rhombohedral TaScP₂ (R3̄m) was studied in PBEsol, where its volume equals 16.6 Å^3/atom.